Calculated properties

rev-vdW-DF2 run on the reaction MoF3* → MoF2* + F* on Mo(110) (remark: this method puts whole depositions too far uphill) finished: reaction energy for separately adsorbed reactants and products = -0.44 eV
RPBE//rev-vdW-DF2 run on RuF4* → RuF3* + F* step on ruthenium/silicon-terminated CsCl-type RuSi(110) (remark: this method puts whole depositions too far uphill) finished: reaction energy for separately adsorbed reactants and products = -0.82 eV
RPBE//rev-vdW-DF2 run on RuHF4* dissociation to RuF4* + H* at the (0001) surface of ruthenium (remark: this method puts whole depositions too far uphill) finished: reaction energy for separately adsorbed reactants and products = -0.23 eV
rev-vdW-DF2 run on the reaction Ni(tmeda)Cl2* → NiCl2* + tmeda* on Al/Ni-terminated NiAl(110), tmeda: tetramethylethylenediamine (remark: this method puts whole depositions too far uphill) finished: reaction energy for separately adsorbed reactants and products = -0.85 eV
optB88-vdW//r2SCAN+rVV10 run on non-crystalline SiO2 with 4.1 surface OH groups per square nanometer, reaction [C2H3O2]* + Ru(dmpd)2 → dmpd* + [C2H3O2]Ru(dmpd) (Ru(dmpd)2 = bis(2,4-dimethylpentadienyl)ruthenium) at a full inhibitor layer of acetic acid (bound by AcOH + OH* → C2H3O2* + H2O; 3.4 per nm²), less one molecule per cell,, 1.45 nm² surface unit cell (remark: not checked against measurements; a spectator ligand has slipped on or left its metal; one patch of a glass that a learned potential made; the slab has a lower form) finished: reaction energy with the products still adsorbed, referenced to the separated reactants = 0.25 eV
optB88-vdW//r2SCAN+rVV10 run on non-crystalline HfO2 with 6.7 surface OH groups per square nanometer, reaction Hf(NMe2)4 → HfC8H24N4(H)* (in which the surface's O-H bond parts, with what it took from the surface in brackets; Hf(NMe2)4 = tetrakis(dimethylamido)hafnium) at a full inhibitor layer of methanethiol (bound by MeSH + OH* → CH3S* + H2O; 3.3 per nm²), less one molecule per cell,, 1.19 nm² surface unit cell (remark: not checked against measurements; one patch of a glass that a learned potential made) finished: reaction energy with the products still adsorbed, referenced to the separated reactants = -2.05 eV
optB88-vdW//rev-vdW-DF2 run on reaction Ti(N(CH3)2)N* + H* → TiN* + HN(CH3)2* on N/Ti-terminated TiN(100) (remark: this method puts whole depositions too far uphill) finished: reaction energy for separately adsorbed reactants and products = 0.74 eV
RPBE//rev-vdW-DF2 run on reaction Ir(EtCp)(CO)* → Ir(CO)* + (EtCp)* on Ir(111) (remark: this method puts whole depositions too far uphill) finished: reaction energy for separately adsorbed reactants and products = 0.73 eV
RPBE//rev-vdW-DF2 run on conversion of adsorbed CH3CH(CH2)NC(CH3)O and adsorbed oxygen into adsorbed CH3CH(CH)NC(CH3)O and adsorbed OH on Co(0001) (remark: not checked against measurements) finished: reaction energy for separately adsorbed reactants and products = 0.17 eV
RPBE//r2SCAN+rVV10 run on otherwise H-covered AlN(0001), reaction NH2* + H* → NH* + H2(g) (elimination from an adsorbed fragment; the group's H leaves with the other site's H) at two neighbouring top atoms (Al-NH2 and Al-H), H on three top atoms in four, 1.00 nm² cell (remark: not checked against measurements; the surface rearranged as it relaxed) finished: reaction energy including product desorption = 0.62 eV, ΔE(ads. products), pre-desorption reaction energy = 0.52 eV, energy needed to release the adsorbed product into the gas phase = 0.10 eV
optB88-vdW//rev-vdW-DF2 run on conversion of adsorbed CH2CHCHCHO and adsorbed oxygen into adsorbed CH2CHCHCO and adsorbed OH on Rh(211) (remark: not checked against measurements) finished: reaction energy for separately adsorbed reactants and products = 0.09 eV
HSE06-D3(BJ)//r2SCAN+rVV10 run on H-precovered Si0.5Ge0.5(001)-(2×1), reaction site excepted, under −2.0% epitaxial strain to match Si, reaction Cl* + H* → HCl(g) (recombinative desorption) at neighbouring atoms of two dimers in one row (Si-Cl and Si-H), surface cell area 2.36 nm² (remark: not checked against measurements; one random arrangement of the alloy) finished: reaction energy including product desorption = 3.22 eV, ΔE(ads. products), pre-desorption reaction energy = 2.92 eV, energy needed to release the adsorbed product into the gas phase = 0.31 eV
optB88-vdW//rev-vdW-DF2 run on SiI2CH2CHCH2* → CH2CHCH2* + SiI2* over Ni-terminated δ-Ni2Si (100) (b < a < c) (remark: not checked against measurements; a bond is so stretched that an adsorbate may be little more than its pieces) finished: reaction energy for separately adsorbed reactants and products = 0.18 eV
r2SCAN+rVV10//rev-vdW-DF2 run on the reaction CH3CH2CH3* → CH3CH2CH2* + H* on Si-terminated tetragonal WSi2(112) (remark: not checked against measurements) finished: reaction energy for separately adsorbed reactants and products = -1.05 eV
RPBE//rev-vdW-DF2 run on elementary step CCN* → C2* + N* on the Si-terminated (011) surface of IrSi (axes b < a < c) (remark: not checked against measurements) finished: reaction energy for separately adsorbed reactants and products = 1.43 eV
RPBE//r2SCAN+rVV10 run on W(110) whose terrace holds 3.5 Br atoms per nm², etch step *WBr3 + *Br → WBr4(g) (the W is an adatom, and takes Br from the terrace), surface unit cell of 1.13 nm² (remark: not checked against measurements; the initial surface has a lower form) finished: ΔE_reaction (product adsorbed, most stable form found) = 0.74 eV
rev-vdW-DF2//r2SCAN+rVV10 run on bare NiO(100), etch step *Ni + *OH + HCl(g) → *Ni-Cl + H2O(g) (HCl turning OH into H2O; once the site has reacted with 1 HCl), 1.38 nm² cell (remark: not checked against measurements; no Hubbard U; other bonds change too) finished: reaction energy ΔE = E(separated products) − E(separated reactants), best site found = -0.51 eV
rev-vdW-DF2//r2SCAN+rVV10 run on hydroxylated monoclinic ZrO2(-111), with 4.5 bridging OH per nm², reaction [C6H6N]* + Ru(tmm)(CO)3 → [C6H6N]Ru(tmm)(CO)2* + CO (Ru(tmm)(CO)3 = tricarbonyl(trimethylenemethane)ruthenium) at a full inhibitor layer of aniline (bound by aniline + OH* → C6H6N* + H2O; 2.3 per nm²), less one molecule per cell,, 1.33 nm² cell (remark: not checked against measurements; the separated products may be too high) finished: overall energy change of reaction from isolated reactants to isolated products = 1.03 eV
rev-vdW-DF2//r2SCAN+rVV10 run on a-Si3N4 with 4.3 NH2/nm² and 4.3 NH/nm², reaction HexSH → C6H13S* + H* (by S-H scission, opening one of the surface's Si-N bonds; HexSH = hexanethiol), 1.16 nm² surface unit cell (remark: not checked against measurements; its edge-sharing tetrahedra may be unusually reactive; one patch of a glass that a learned potential made; the slab has a lower form) finished: reaction energy with the products still adsorbed, referenced to the separated reactants = -0.81 eV
ωB97M-V//r2SCAN+rVV10 with a CCSD(T) cluster correction run on Si(100)-(2×1), with one H on each dimer atom, reaction PH3 → PH2* + H* (opening one of the surface's Si-Si bonds), 1.18 nm² cell (remark: not checked against measurements) finished: reaction energy with the products still adsorbed, referenced to the separated reactants = -0.35 eV
optB88-vdW//rev-vdW-DF2 run on dissociation of adsorbed TiCl into adsorbed Ti and Cl on the Al-terminated γ-TiAl(110) surface (remark: this method puts whole depositions too far uphill) finished: reaction energy for separately adsorbed reactants and products = 0.90 eV
rev-vdW-DF2 run on the reaction MoO(NH)Cl3* → MoO(HCl)NCl2* on Mo/N-terminated β-Mo2N(001) (remark: this method puts whole depositions too far uphill) finished: reaction energy for separately adsorbed reactants and products = 1.44 eV
optB88-vdW//rev-vdW-DF2 run on the reaction CH3N* → CH2N* + H* on Al-terminated θ-CuAl2(001) (remark: not checked against measurements) finished: reaction energy for separately adsorbed reactants and products = 0.72 eV
rev-vdW-DF2 on r2SCAN+rVV10 geometries run on BPSG with an atomic ratio B:P:Si = 3:2:14 (modeled as Si28B6P4O75), reaction B-O + HCl → B-Cl + H-O of one molecule with one B-O bond, one 1.35 Å bond screened for low product energy, nearest neighbours 3 O for the attacked B and 1 B plus 1 Si for the leaving O, whose bond angle is 134° (remark: the same calculation in r2SCAN+rVV10 missed its lab check on reaction energies; the glass is a bond-switching model; the attacked bond doesn't fully break) finished: product-state energy with the free molecule plus empty glass as the zero of energy (negative = more stable) = -0.42 eV